Ru(0001), with a quarter layer of O in hcp hollows (2×2), F atom (bonded to Ru of the surface) of intact adsorbed ClF3, coverage 0.99 per nm² by r²SCAN+rVV10 (remark: partly dissociated, with a bond stretched by over 18%; at best metastable, as a reacted form is lower) -> bond length between adsorbate F and surface Ru 2.05 Å, height h above the top non-H atom of the adsorbate-free slab 0.8 Å